DFT results

1. aminated (001) monoclinic HfO2 covered by 3.8 bridging NH2 and 3.8 bridging OH per square nanometre, etch step *Hf + *OH + HBr(g) → *Hf-Br + H2O(g) (HBr turning OH into H2O), surface unit cell of 1.06 nm²: ωB97M-V//r2SCAN+rVV10 (remark: not checked against measurements; other bonds change too; the surface is metastable, as it has a lower form) E_rxn, isolated reactants to isolated products 0.79 eV, energy of reaction from the isolated reactants to the adsorbed products, without desorption -1.56 eV, desorption energy of the gaseous reaction product 2.35 eV
2. a-SiO2 with 4.1 F/nm², reaction F* + HfCl4 → Cl* + HfFCl3, 1.45 nm² surface unit cell: r2SCAN+rVV10 (remark: not checked against measurements; one patch of a glass that a learned potential made; the slab has a lower form) adsorbed-product state energy with respect to the isolated reactants -0.04 eV, ΔE, separated reactants → separated products 0.36 eV, reaction energy for desorption of the gaseous product 0.39 eV
3. the reaction CH3N(CH3)CHCN(CH3)CH3* → CH3N(CH2)CHCN(CH3)CH3* + H* on Co(0001): r2SCAN+rVV10//rev-vdW-DF2 (remark: not checked against measurements) ΔE_rxn (species adsorbed separately) -0.11 eV
4. surface decomposition of SiBr3N(CH3)2* to SiBr2N(CH3)2* + Br* on the Si termination of tetragonal-phase MoSi2(112): r2SCAN+rVV10//rev-vdW-DF2 (remark: not checked against measurements) ΔE_rxn (species adsorbed separately) -1.64 eV
5. clean (-111)-oriented slab of monoclinic ZrO2, etch step *Zr + *OH + HF(g) → *Zr-F + H2O(g) (HF turning OH into H2O; once the site has reacted with 1 HF), surface unit cell of 1.33 nm²: rev-vdW-DF2//r2SCAN+rVV10 (remark: not checked against measurements) E_rxn, isolated reactants to isolated products -0.38 eV, energy of reaction from the isolated reactants to the adsorbed products, without desorption -1.07 eV, desorption energy of the gaseous reaction product 0.69 eV
6. the reaction PF2* → PF* + F* on Al/Ni-terminated NiAl(110): RPBE//rev-vdW-DF2 (remark: not checked against measurements) ΔE_rxn (species adsorbed separately) -0.70 eV
7. the reaction C2H6* → 2 CH3* on Al-terminated θ-CuAl2(001): rev-vdW-DF2 (remark: not checked against measurements) ΔE_rxn (species adsorbed separately) -0.13 eV
8. chlorine transfer from adsorbed SiBrCl3 to the Si-terminated TiSi(210) surface (b < c < a setting) to form adsorbed SiBrCl2: r2SCAN+rVV10//rev-vdW-DF2 (remark: not checked against measurements) ΔE_rxn (species adsorbed separately) -1.63 eV
9. Langmuir–Hinshelwood step Al(CH3)3Cl* + MoOCl3* → Al(CH3)2Cl* + MoO(CH3)Cl3* on Mo(321): rev-vdW-DF2 (remark: this method puts whole depositions too far uphill) ΔE_rxn (species adsorbed separately) -0.32 eV
10. Cu(111) (clean surface), reaction Hf(NMe2)4 → C8H23HfN4* + H* (by C-H scission; Hf(NMe2)4 = tetrakis(dimethylamido)hafnium) at a full inhibitor layer of 3-hexyne (bound by hexyne → C6H9* + ½ H2; 2.7 per nm²), less one molecule per cell,, 1.48 nm² surface unit cell: rev-vdW-DF2//r2SCAN+rVV10 (remark: not checked against measurements; the inhibitors move aside, over an unknown barrier) adsorbed-product state energy with respect to the isolated reactants 0.14 eV
11. decomposition of chemisorbed or physisorbed RhHCl2 to surface-bound RhCl2 and H on Al/Rh-terminated RhAl(110): optB88-vdW//rev-vdW-DF2 (remark: this method puts whole depositions too far uphill) ΔE_rxn (species adsorbed separately) -0.29 eV
12. loss of one H atom from adsorbed CH2CCHC to the Ru(10-15) surface, leaving CHCCHC* and H*: r2SCAN+rVV10//rev-vdW-DF2 (remark: not checked against measurements) ΔE_rxn (species adsorbed separately) -0.05 eV
13. bond scission in Mo(NH)F* to give MoF* and NH* on a β-Mo2N(001) slab terminated by Mo and N atoms: rev-vdW-DF2 (remark: this method puts whole depositions too far uphill) ΔE_rxn (species adsorbed separately) 0.44 eV
14. amorphous fluorinated silicon oxide (SiOF) with 7 at.% fluorine (simulation cell Si36F8O68), reaction Si-O + H2 → Si-H + H-O of one molecule with one Si-O bond, for one 1.62 Å bond between the attacked Si (bound to 1 F, 3 O) and the leaving O (bound to 2 Si, bond angle 135°), selected for a low-energy transition state: r2SCAN+rVV10 (remark: this method missed its lab check on reaction energies; the glass is a bond-switching model) ΔE_rxn (vs. free molecule + empty glass, negative = favourable) 0.78 eV
15. otherwise clean Si(001)-(2×1) with all first-layer atoms being Ge, reaction SiCl3* → SiCl2* + Cl* (decomposition of an adsorbed fragment; the group's Cl moves to a surface Ge atom that is two bonds from its site, and its Si atom bonds to a surface Ge atom that is two bonds from its site) at the two atoms of one dimer (Ge-SiCl3 and Ge-Cl), surface cell area 2.36 nm²: rev-vdW-DF2//r2SCAN+rVV10 (remark: not checked against measurements) reaction energy for forming the product at the most favourable site found 0.10 eV
16. the reaction AlH(CH3)2Cl* + CoCl* → AlH(CH3)Cl* + Co(CH3)Cl* on Al/Co-terminated CoAl(110): rev-vdW-DF2 (remark: this method puts whole depositions too far uphill; the program warned about an electronic state) ΔE_rxn (species adsorbed separately) -0.34 eV
17. fully H-covered 4H-SiC(0001) with one adatom on each top Si site, reaction Si-H* + MoO2Cl2 → Si-(MoO2Cl2·H)*, 0.98 nm² surface unit cell: r2SCAN+rVV10 (remark: not checked against measurements; on the hexagonally stacked one of this polytype's two terraces) adsorbed-product state energy with respect to the isolated reactants -0.76 eV
18. H-terminated GaN(0001) apart from the reaction site, reaction NH2* + H* → NH3(g) (recombinative desorption) at two neighbouring top atoms (Sc-NH2 and Ga-H), three-quarters of the surface atoms H-terminated, A = 1.05 nm² per cell: rev-vdW-DF2//r2SCAN+rVV10 (remark: not checked against measurements; the surface rearranged as it relaxed) reaction energy ΔEr to the isolated products 2.75 eV, reaction energy to the adsorbed products, before desorption 1.32 eV, energy cost of desorbing the gaseous product from the surface 1.43 eV
19. *CH2C(CH2)NH → *CH2C(CH2)N + *H on CoSi2(111) (Si-terminated): r2SCAN+rVV10//rev-vdW-DF2 (remark: not checked against measurements) ΔE_rxn (species adsorbed separately) 0.00 eV
20. OH/H-terminated Si(100)-(2×1) (one of each per dimer, all OH on the same side of the dimer row), reaction O-H* + MoO2Cl2 → O-MoO2Cl* + HCl, 1.18 nm² surface unit cell: r2SCAN+rVV10 (remark: not checked against measurements) adsorbed-product state energy with respect to the isolated reactants -0.35 eV, ΔE, separated reactants → separated products -0.21 eV, reaction energy for desorption of the gaseous product 0.15 eV
21. the reaction Al(C2H5)2* → Al(C2H5)* + C2H5* on Al/Ir-terminated IrAl(110): r2SCAN+rVV10//rev-vdW-DF2 (remark: this method puts whole depositions too far uphill) ΔE_rxn (species adsorbed separately) -0.32 eV
22. the reaction CH4* → CH3* + H* on Si-terminated HfSi(210) (axes b < c < a): r2SCAN+rVV10//rev-vdW-DF2 (remark: not checked against measurements) ΔE_rxn (species adsorbed separately) 0.59 eV
23. the reaction HBr* → Br* + H* on N-terminated ε-TaN(10-11): optB88-vdW//rev-vdW-DF2 (remark: not checked against measurements) ΔE_rxn (species adsorbed separately) -2.76 eV
24. W(110) (clean surface), reaction MoF6 → MoF5* + F* at a full inhibitor layer of aniline (bound by aniline → C6H6N* + ½ H2; 2.0 per nm²), 1.48 nm² surface unit cell: optB88-vdW//r2SCAN+rVV10 (remark: not checked against measurements; other bonds change too) adsorbed-product state energy with respect to the isolated reactants -4.51 eV